{"compound": "amorphous 2:1:3 indium-gallium-zinc oxide", "system": "O atom (neighbours In at 2.15 Å (which has 6 O), In at 2.18 Å (6 O), In at 2.22 Å (6 O), In at 2.28 Å (5 O)), pristine, quenched model 3, 1 eV broadening, energies calibrated against the measured ZnO peak", "method": "LAK with a full core hole on r²SCAN geometries", "remark": "not checked against measurements; a learned potential made the glass", "O K-edge XAS peak cross-section (1st of 5 peaks) [Mb]": 0.97, "σ_abs at O K-edge peak 2 of 5 [Mb]": 0.93, "photoabsorption cross-section σ at the 3rd of 5 O K-edge peaks [Mb]": 0.62, "σ_abs at the 4th of 5 O K-edge maxima [Mb]": 0.60, "σ_abs at the 5th of 5 O K-edge maxima [Mb]": 0.42}
{"compound": "amorphous In-Ga oxide (In:Ga = 1:2)", "system": "O atom (neighbours Ga at 1.87 Å (which has 5 O), In at 2.10 Å (5 O), In at 2.17 Å (6 O), In at 2.47 Å (6 O)), defect-free, quenched sample 5, 1 eV broadening, energy scale calibrated to ZnO's measured peak", "method": "LAK with a full core hole on r²SCAN geometries", "remark": "not checked against measurements; a learned potential made the glass", "O K-edge XAS peak cross-section (1st of 3 peaks) [Mb]": 1.16, "σ_abs at O K-edge peak 2 of 3 [Mb]": 0.67, "photoabsorption cross-section σ at the 3rd of 3 O K-edge peaks [Mb]": 0.47}
{"compound": "In-Zn-O in the amorphous phase (In:Zn at. ratio 2:1)", "system": "O atom (of a hydroxyl; neighbours Zn at 1.96 Å (which has 4 O), In at 2.18 Å (6 O); H at 0.979 Å; 0.98 Å from the defect) at interstitial H (charge +1; as a hydroxyl; nearest metals Zn at 2.4 Å, Zn at 2.5 Å, In at 2.6 Å, Zn at 2.6 Å and Zn at 3.0 Å), broadened by 1 eV, energy scale aligned to the experimental peak of ZnO", "method": "r²SCAN with half a core hole", "remark": "not checked against measurements; a learned potential made the glass", "O K-edge XAS peak cross-section (1st of 3 peaks) [Mb]": 1.01, "σ_abs at O K-edge peak 2 of 3 [Mb]": 1.09, "photoabsorption cross-section σ at the 3rd of 3 O K-edge peaks [Mb]": 1.13}
{"compound": "amorphous In-Zn oxide (In:Zn = 1:1)", "system": "O atom (neighbours Zn at 1.94 Å (which has 5 O), In at 2.09 Å (5 O), In at 2.19 Å (6 O), In at 2.19 Å (6 O)), defect-free, quenched sample 3, 1 eV broadening, energy scale calibrated to ZnO's measured peak", "method": "LAK with a full core hole on r²SCAN geometries", "remark": "not checked against measurements; a learned potential made the glass", "O K-edge XAS peak cross-section (1st of 2 peaks) [Mb]": 1.01, "σ_abs at O K-edge peak 2 of 2 [Mb]": 1.13}
{"compound": "In-Zn-O in the amorphous phase (In:Zn at. ratio 1:2)", "system": "O atom (neighbours Zn at 1.98 Å (which has 4 O), In at 2.18 Å (5 O), In at 2.23 Å (6 O), Zn at 2.24 Å (3 O); 3.2 Å from the defect) at an O vacancy (charge 0; the missing O was bonded to 3 Zn; nearest metals Zn at 1.5 Å, Zn at 1.7 Å, Zn at 1.7 Å, Zn at 2.9 Å and Zn at 3.2 Å), broadened by 1 eV, energy scale aligned to the experimental peak of ZnO", "method": "LAK with a full core hole on r²SCAN geometries", "remark": "not checked against measurements; a learned potential made the glass", "O K-edge XAS peak cross-section (1st of 2 peaks) [Mb]": 1.14, "σ_abs at O K-edge peak 2 of 2 [Mb]": 0.43}
{"compound": "amorphous InGaZnO4 (cooled at 270 K/ps)", "system": "O atom (neighbours Ga at 1.88 Å (which has 4 O), In at 2.08 Å (5 O), Zn at 2.28 Å (5 O), In at 2.36 Å (6 O)), defect-free, quenched sample 7, 1 eV broadening, energy scale calibrated to ZnO's measured peak", "method": "LAK with a full core hole on r²SCAN geometries", "remark": "not checked against measurements; a learned potential made the glass", "O K-edge XAS peak cross-section (1st of 3 peaks) [Mb]": 1.05, "σ_abs at O K-edge peak 2 of 3 [Mb]": 0.71, "photoabsorption cross-section σ at the 3rd of 3 O K-edge peaks [Mb]": 0.54}
{"compound": "amorphous 3:1:1 indium-gallium-zinc oxide", "system": "O atom (neighbours Ga at 1.82 Å (which has 4 O), In at 2.11 Å (6 O), In at 2.19 Å (5 O)), pristine, quenched model 7, 1 eV broadening, energies calibrated against the measured ZnO peak", "method": "r²SCAN with a full core hole", "remark": "not checked against measurements; a learned potential made the glass", "O K-edge XAS peak cross-section (1st of 2 peaks) [Mb]": 1.27, "σ_abs at O K-edge peak 2 of 2 [Mb]": 0.36}
{"compound": "Ga-Zn-O in the amorphous phase (Ga:Zn at. ratio 1:5)", "system": "O atom (of a hydroxyl; neighbours Zn at 1.95 Å (which has 4 O), Zn at 2.00 Å (4 O); H at 0.983 Å; 0.98 Å from the defect) at interstitial H (charge +1; as a hydroxyl; nearest metals Zn at 2.4 Å, Zn at 2.6 Å, Zn at 3.1 Å, Ga at 3.1 Å and Zn at 3.1 Å), broadened by 1 eV, energy scale aligned to the experimental peak of ZnO", "method": "r²SCAN with a full core hole", "remark": "not checked against measurements; a learned potential made the glass", "O K-edge XAS peak cross-section (1st of 2 peaks) [Mb]": 0.99, "σ_abs at O K-edge peak 2 of 2 [Mb]": 1.53}
{"compound": "In-Ga-O in the amorphous phase (In:Ga at. ratio 1:5)", "system": "O atom (neighbours Ga at 1.84 Å (which has 4 O), Ga at 1.88 Å (5 O), Ga at 2.07 Å (5 O)), pristine, quenched model 1, 1 eV broadening, energies calibrated against the measured ZnO peak", "method": "r²SCAN with half a core hole", "remark": "not checked against measurements; a learned potential made the glass", "O K-edge XAS peak cross-section (1st of 4 peaks) [Mb]": 0.97, "σ_abs at O K-edge peak 2 of 4 [Mb]": 1.23, "photoabsorption cross-section σ at the 3rd of 4 O K-edge peaks [Mb]": 0.88, "σ_abs at the 4th of 4 O K-edge maxima [Mb]": 0.54}
{"compound": "amorphous In-Ga oxide (In:Ga = 1:1)", "system": "mean spectrum of 8 random O atoms, defect-free, quenched sample 7, 1 eV broadening, energy scale calibrated to ZnO's measured peak", "method": "r²SCAN with a full core hole", "remark": "not checked against measurements; a learned potential made the glass", "O K-edge XAS peak cross-section (1st of 2 peaks) [Mb]": 1.01, "σ_abs at O K-edge peak 2 of 2 [Mb]": 0.80}
{"compound": "Ga-Zn-O in the amorphous phase (Ga:Zn at. ratio 1:2)", "system": "O atom (neighbours Ga at 1.84 Å (which has 4 O), Zn at 1.92 Å (4 O), Zn at 1.92 Å (4 O)), pristine, quenched model 6, 1 eV broadening, energies calibrated against the measured ZnO peak", "method": "r²SCAN with half a core hole", "remark": "not checked against measurements; a learned potential made the glass", "O K-edge XAS cross section at the maximum of the sole peak [Mb]": 1.07}
{"compound": "amorphous 2:2:1 indium-gallium-zinc oxide", "system": "O atom (neighbours Ga at 1.95 Å (which has 5 O), Ga at 2.05 Å (5 O), In at 2.19 Å (5 O), In at 2.29 Å (6 O)), pristine, quenched model 7, 1 eV broadening, energies calibrated against the measured ZnO peak", "method": "r²SCAN with a full core hole", "remark": "not checked against measurements; a learned potential made the glass", "O K-edge XAS peak cross-section (1st of 3 peaks) [Mb]": 1.25, "σ_abs at O K-edge peak 2 of 3 [Mb]": 0.71, "photoabsorption cross-section σ at the 3rd of 3 O K-edge peaks [Mb]": 0.62}